Compound  Symmetry  Case  Method  Remark  Result
intermetallic LuZn$_{2}$  Imma, no. 74  structure optimized with r2SCAN, axes chosen so that c > b > a  LAK + Boltzmann transport with a constant relaxation time  the same calculation in r2SCAN missed its lab check on Hall coefficients for a constant mean free path  ordinary R$_{H}$ at 295 K (H ∥ a, low-field limit, negative if electron-like) -0.868 ×10⁻¹⁰ m³/C; initial slope dρ_H/dB of the ordinary Hall resistivity for B ∥ b at 295 K (negative if electron-like) 6.00 ×10⁻¹⁰ m³/C; R$_{H}$ (ordinary, B → 0, B ∥ c, T = 295 K, negative if electron-like) 1.29 ×10⁻¹⁰ m³/C; ordinary R$_{H}$ at 295 K (low-field limit, directional average, negative if electron-like) 2.14 ×10⁻¹⁰ m³/C
gold antimonide (AuSb$_{2}$)  Pa$\bar{3}$, no. 205  cell and coordinates from the r²SCAN meta-GGA  PBEsol + Boltzmann transport with a constant relaxation time  the same calculation in r2SCAN missed its lab check on Hall coefficients for a constant mean free path  ordinary low-field Hall coefficient R$_{H}$ at 295 K (negative for electrons) -2.72 ×10⁻¹⁰ m³/C
zirconium ruthenium silicide (ZrRuSi)  P$\bar{6}$2m, no. 189  cell and coordinates from the r²SCAN meta-GGA  r²SCAN + Boltzmann transport with a constant mean free path  this method missed its lab check; so anisotropic that a polycrystal's value can lie far from the mean  ordinary R$_{H}$ at 295 K (H ∥ a, low-field limit, negative if electron-like) -3.42 ×10⁻¹⁰ m³/C; R$_{H}$ (ordinary, B → 0, B ∥ c, T = 295 K, negative if electron-like) -2.83 ×10⁻¹⁰ m³/C; ordinary R$_{H}$ at 295 K (low-field limit, directional average, negative if electron-like) -3.22 ×10⁻¹⁰ m³/C
AuCu3-type Pd$_{3}$Y  -  cell and coordinates from the r²SCAN meta-GGA  PBEsol + Boltzmann transport with a constant relaxation time  the same calculation in r2SCAN missed its lab check on Hall coefficients for a constant mean free path  ordinary low-field Hall coefficient R$_{H}$ at 295 K (negative for electrons) 0.988 ×10⁻¹⁰ m³/C
magnesium aluminum silicide (MgAl$_{2}$Si$_{2}$)  P$\bar{3}$m1, no. 164  cell and coordinates from the r²SCAN meta-GGA  PBEsol + Boltzmann transport with a constant mean free path  the same calculation in r2SCAN missed its lab check  ordinary R$_{H}$ at 295 K (H ∥ a, low-field limit, negative if electron-like) -8.16 ×10⁻¹⁰ m³/C; R$_{H}$ (ordinary, B → 0, B ∥ c, T = 295 K, negative if electron-like) -9.88 ×10⁻¹⁰ m³/C; ordinary R$_{H}$ at 295 K (low-field limit, directional average, negative if electron-like) -8.74 ×10⁻¹⁰ m³/C
palladium tin silicide (Pd$_{5}$SnSi)  P4/mmm, no. 123  -  r²SCAN + Boltzmann transport with electron-phonon scattering  this method missed its lab check on Hall coefficients for a constant mean free path  ordinary R$_{H}$ at 295 K (H ∥ a, low-field limit, negative if electron-like) 4.98 ×10⁻¹⁰ m³/C; R$_{H}$ (ordinary, B → 0, B ∥ c, T = 295 K, negative if electron-like) 0.821 ×10⁻¹⁰ m³/C; ordinary R$_{H}$ at 295 K (low-field limit, directional average, negative if electron-like) 3.60 ×10⁻¹⁰ m³/C; phonon-limited Hall mobility at 295 K from direction-averaged transport coefficients 28 cm²/(V s)
HgPt2Se3  P-3m1  r2SCAN structure  r²SCAN + spin-orbit coupling + Boltzmann transport with a constant mean free path  the same calculation in r2SCAN missed its lab check  ordinary R$_{H}$ at 295 K (H ∥ a, low-field limit, negative if electron-like) -19.1 ×10⁻¹⁰ m³/C; R$_{H}$ (ordinary, B → 0, B ∥ c, T = 295 K, negative if electron-like) -40.2 ×10⁻¹⁰ m³/C; ordinary R$_{H}$ at 295 K (low-field limit, directional average, negative if electron-like) -26.1 ×10⁻¹⁰ m³/C
yttrium iridium boride (YIr$_{3}$B$_{2}$)  P6/mmm, no. 191  cell and coordinates from the r²SCAN meta-GGA  r²SCAN + Boltzmann transport with a constant relaxation time  this method missed its lab check on Hall coefficients for a constant mean free path; so anisotropic that a polycrystal's value can lie far from the mean  ordinary R$_{H}$ at 295 K (H ∥ a, low-field limit, negative if electron-like) 2.60 ×10⁻¹⁰ m³/C; R$_{H}$ (ordinary, B → 0, B ∥ c, T = 295 K, negative if electron-like) -5.28 ×10⁻¹⁰ m³/C; ordinary R$_{H}$ at 295 K (low-field limit, directional average, negative if electron-like) -0.023 ×10⁻¹⁰ m³/C
scandium platinum phosphide (ScPtP)  Pnma, no. 62  geometry optimized at the r²SCAN level, axis convention b < a < c  r²SCAN + spin-orbit coupling + Boltzmann transport with a constant mean free path  the same calculation in r2SCAN missed its lab check; its Fermi surface is small, so slight doping could change this greatly  ordinary R$_{H}$ at 295 K (H ∥ a, low-field limit, negative if electron-like) 61.0 ×10⁻¹⁰ m³/C; initial slope dρ_H/dB of the ordinary Hall resistivity for B ∥ b at 295 K (negative if electron-like) 45.2 ×10⁻¹⁰ m³/C; R$_{H}$ (ordinary, B → 0, B ∥ c, T = 295 K, negative if electron-like) -34.5 ×10⁻¹⁰ m³/C; ordinary R$_{H}$ at 295 K (low-field limit, directional average, negative if electron-like) 23.9 ×10⁻¹⁰ m³/C
tungsten cobalt boride (W$_{3}$CoB$_{3}$)  Cmcm, no. 63  structure optimized with r2SCAN, axes chosen so that c > b > a  r²SCAN + spin-orbit coupling + Boltzmann transport with a constant relaxation time  the same calculation in r2SCAN missed its lab check on Hall coefficients for a constant mean free path; the mean Hall coefficient's sign depends on the scattering that is assumed  ordinary R$_{H}$ at 295 K (H ∥ a, low-field limit, negative if electron-like) 9.51 ×10⁻¹⁰ m³/C; initial slope dρ_H/dB of the ordinary Hall resistivity for B ∥ b at 295 K (negative if electron-like) 1.58 ×10⁻¹⁰ m³/C; R$_{H}$ (ordinary, B → 0, B ∥ c, T = 295 K, negative if electron-like) -6.01 ×10⁻¹⁰ m³/C; ordinary R$_{H}$ at 295 K (low-field limit, directional average, negative if electron-like) 1.69 ×10⁻¹⁰ m³/C
Cu2Al3  P-3m1  r2SCAN structure  LAK + Boltzmann transport with a constant mean free path  the same calculation in r2SCAN missed its lab check  ordinary R$_{H}$ at 295 K (H ∥ a, low-field limit, negative if electron-like) 3.19 ×10⁻¹⁰ m³/C; R$_{H}$ (ordinary, B → 0, B ∥ c, T = 295 K, negative if electron-like) 2.26 ×10⁻¹⁰ m³/C; ordinary R$_{H}$ at 295 K (low-field limit, directional average, negative if electron-like) 2.88 ×10⁻¹⁰ m³/C
YPb2  Cmcm  r2SCAN structure, axes c < a < b  PBEsol + Boltzmann transport with a constant relaxation time  the same calculation in r2SCAN missed its lab check on Hall coefficients for a constant mean free path; a component's sign depends on the scattering that is assumed  ordinary R$_{H}$ at 295 K (H ∥ a, low-field limit, negative if electron-like) -0.853 ×10⁻¹⁰ m³/C; initial slope dρ_H/dB of the ordinary Hall resistivity for B ∥ b at 295 K (negative if electron-like) -1.93 ×10⁻¹⁰ m³/C; R$_{H}$ (ordinary, B → 0, B ∥ c, T = 295 K, negative if electron-like) -2.71 ×10⁻¹⁰ m³/C; ordinary R$_{H}$ at 295 K (low-field limit, directional average, negative if electron-like) -1.83 ×10⁻¹⁰ m³/C